Q: What does the study of adsorption in HSE06+D4 (starting from r2SCAN's structures) give for the (130) GaTa3N surface [Cmcm]?
A: The adsorption energy of H by HSE06+D4 is -0.97 eV, the adsorption energy of OH by HSE06+D4 is -1.29 eV and the adsorption energy of H less that of OH by HSE06+D4 is 0.32 eV.

Q: What does the study of adsorption in HSE06+D4 (starting from r2SCAN's structures) give for the (11-22) Sn3Zr5N surface [P6_3/mcm]?
A: The adsorption energy of H by HSE06+D4 is -1.33 eV.

Task: estimate the the study of adsorption in HSE06+D4 (starting from r2SCAN's structures) result for the (01-18) WTi3C4 surface [R-3m].
Answer: adsorption energy of H by HSE06+D4 -0.39 eV

Task: estimate the the study of adsorption in HSE06+D4 (starting from r2SCAN's structures) result for the (201) Ti3ScN4 surface [Cmmm].
Answer: adsorption energy of H by HSE06+D4 0.09 eV, adsorption energy of OH by HSE06+D4 -1.10 eV and adsorption energy of H less that of OH by HSE06+D4 1.19 eV

Task: estimate the the study of adsorption in HSE06+D4 (starting from r2SCAN's structures) result for the (210) CoTaB2 surface [Pnma].
Answer: adsorption energy of H by HSE06+D4 -0.93 eV, adsorption energy of N by HSE06+D4 -1.42 eV and adsorption energy of H less that of N by HSE06+D4 0.50 eV

Task: estimate the the study of adsorption in HSE06+D4 (starting from r2SCAN's structures) result for the (10-1) CoSc2Si2 surface [C2/m].
Answer: adsorption energy of H by HSE06+D4 -1.249 eV

Q: What does the study of adsorption in HSE06+D4 (starting from r2SCAN's structures) give for the (111) surface of Mo2C [Pbcn]?
A: The adsorption energy of H by HSE06+D4 is -1.15 eV, the adsorption energy of Cl by HSE06+D4 is -2.66 eV and the adsorption energy of H less that of Cl by HSE06+D4 is 1.51 eV.

Q: What does the study of adsorption in HSE06+D4 (starting from r2SCAN's structures) give for the (210) ZrHfSb surface [Pnma]?
A: The adsorption energy of H by HSE06+D4 is -1.53 eV.

Q: What does the study of adsorption in HSE06+D4 (starting from r2SCAN's structures) give for the (0001) Ti4C3N surface [R-3m]?
A: The adsorption energy of H by HSE06+D4 is -0.952 eV.

Q: What does the study of adsorption in HSE06+D4 (starting from r2SCAN's structures) give for the (001) NbBa2O4 surface [I4/mmm]?
A: The adsorption energy of H by HSE06+D4 is -0.57 eV.

Task: estimate the the study of adsorption in HSE06+D4 (starting from r2SCAN's structures) result for the (111) half-Heusler NiTiSb surface.
Answer: adsorption energy of H by HSE06+D4 -1.11 eV, adsorption energy of Cl by HSE06+D4 -2.66 eV and adsorption energy of H less that of Cl by HSE06+D4 1.54 eV

Q: What does the study of adsorption in HSE06+D4 (starting from r2SCAN's structures) give for the (210) IrNiSi surface [Pnma]?
A: The adsorption energy of H by HSE06+D4 is -0.83 eV, the adsorption energy of CO by HSE06+D4 is -2.427 eV and the adsorption energy of H less that of CO by HSE06+D4 is 1.60 eV.

Task: estimate the the study of adsorption in HSE06+D4 (starting from r2SCAN+rVV10's structures) result for the (0001) 1T-zirconium(IV) sulfide surface [P-3m1] (remark: at this coverage).
Answer: adsorption energy of H by HSE06+D4 0.92 eV

Q: What does the study of adsorption in HSE06+D4 (starting from r2SCAN's structures) give for the (0001) surface of A-type Pr2O3 [P-3m1] (slab: large)?
A: The adsorption energy of H by HSE06+D4 is 1.401 eV.

Q: What does the study of adsorption in HSE06+D4 (starting from r2SCAN's structures) give for the (001) surface of BaRu2B2 [I4/mmm] (slab: large)?
A: The adsorption energy of H by HSE06+D4 is -0.291 eV.

Q: What does the study of adsorption in HSE06+D4 (starting from r2SCAN's structures) give for the (100) sulvanite-type copper tantalum sulfide surface?
A: The adsorption energy of H by HSE06+D4 is 0.90 eV.

Q: What does the study of adsorption in HSE06+D4 (starting from r2SCAN's structures) give for the (001) SnGa2Ta5 surface [Fmmm]?
A: The adsorption energy of H by HSE06+D4 is -1.24 eV, the adsorption energy of OH by HSE06+D4 is -2.09 eV and the adsorption energy of H less that of OH by HSE06+D4 is 0.86 eV.

Q: What does the study of adsorption in HSE06+D4 (starting from r2SCAN's structures) give for the (10-10) Cd7MgO8 surface [P3m1]?
A: The adsorption energy of H by HSE06+D4 is -0.93 eV.

Task: estimate the the study of adsorption in HSE06+D4 (starting from r2SCAN's structures) result for the (110) tetragonal strontium magnesium tungstate surface.
Answer: adsorption energy of H by HSE06+D4 0.445 eV

Q: What does the study of adsorption in HSE06+D4 (starting from r2SCAN's structures) give for the (0001) 211 MAX phase AlNb2C surface?
A: The adsorption energy of H by HSE06+D4 is -1.55 eV.

Q: What does the study of adsorption in HSE06+D4 (starting from r2SCAN's structures) give for the (1-11) Ti8GeSi7 surface [P-1]?
A: The adsorption energy of H by HSE06+D4 is -0.35 eV.

Task: estimate the the study of adsorption in HSE06+D4 (starting from r2SCAN's structures) result for the (010) AlInBaTe4 surface [I222] (slab: large).
Answer: adsorption energy of H by HSE06+D4 1.33 eV

Task: estimate the the study of adsorption in HSE06+D4 (starting from r2SCAN's structures) result for the (010) WMg2O5 surface [Cmcm].
Answer: adsorption energy of H by HSE06+D4 -0.017 eV

Q: What does the study of adsorption in HSE06+D4 (starting from r2SCAN's structures) give for the (151) Pt8Ca2Si surface [Amm2]?
A: The adsorption energy of H by HSE06+D4 is -0.99 eV, the adsorption energy of CO by HSE06+D4 is -2.95 eV and the adsorption energy of H less that of CO by HSE06+D4 is 1.96 eV.

Q: What does the study of adsorption in HSE06+D4 (starting from r2SCAN's structures) give for the (01-12) Ti5Ga2N3 surface [R-3m]?
A: The adsorption energy of H by HSE06+D4 is -0.72 eV, the adsorption energy of OH by HSE06+D4 is -1.57 eV and the adsorption energy of H less that of OH by HSE06+D4 is 0.85 eV.

Q: What does the study of adsorption in HSE06+D4 (starting from r2SCAN+rVV10's structures) give for the (101) SnLaO surface [P4/nmm]?
A: The adsorption energy of H by HSE06+D4 is -0.16 eV.

Q: What does the study of adsorption in HSE06+D4 (starting from r2SCAN's structures) give for the (110) AlHg2AgS4 surface [I-42m] (slab: large)?
A: The adsorption energy of H by HSE06+D4 is 0.34 eV.

Q: What does the study of adsorption in HSE06+D4 (starting from r2SCAN's structures) give for the (10-10) Zn7CaO8 surface [P3m1]?
A: The adsorption energy of H by HSE06+D4 is 0.22 eV.

Q: What does the study of adsorption in HSE06+D4 (starting from r2SCAN's structures) give for the (10-14) HfSrSb2 surface [R-3m]?
A: The adsorption energy of H by HSE06+D4 is 0.48 eV, the adsorption energy of S by HSE06+D4 is -1.03 eV and the adsorption energy of H less that of S by HSE06+D4 is 1.51 eV.

Q: What does the study of adsorption in HSE06+D4 (starting from r2SCAN's structures) give for the (10-10) RhTa8 surface [R-3]?
A: The adsorption energy of H by HSE06+D4 is -1.285 eV.

Q: What does the study of adsorption in HSE06+D4 (starting from r2SCAN's structures) give for the (0001) SnPd2K2 surface [P-3m1]?
A: The adsorption energy of H by HSE06+D4 is -0.28 eV, the adsorption energy of CO by HSE06+D4 is -0.87 eV and the adsorption energy of H less that of CO by HSE06+D4 is 0.59 eV.

Task: estimate the the study of adsorption in HSE06+D4 (starting from r2SCAN's structures) result for the (010) Sn2Hf5 surface [Cmcm].
Answer: adsorption energy of H by HSE06+D4 -0.37 eV